First-principles data

Calculations on Na2Nb2OSe3 [P3m1, no. 156] with WC yield a CBM effective mass of 0.61 m_e.